DFT results

compound & symmetry & theory & result \\
\hline
MgSnCl6 & R-3 & DFT (r2SCAN) & orientationally averaged effective hole mass (harmonic average) 1.089 m_0; Hill shear modulus 21.15 GPa; Hill-averaged Young's modulus 51.33 GPa; elastic constant C$_{11}$ 50.72 GPa; elastic constant C$_{12}$ 9.93 GPa \\
rock-salt tungsten carbide & - & DFT (PBEsol) & electronic density of states near the Fermi level (within about 0.2 eV) 0.518 states/eV per atom \\
orthorhombic CuZn$_{2}$AlTe$_{4}$ & #40 & DFT (r2SCAN) & calculated E$_{g}$ 1.06 eV \\
tetragonal gallium vanadate (GaVO$_{4}$) & #141 & DFT (r2SCAN) & heat of formation -2.23 eV atom⁻¹ \\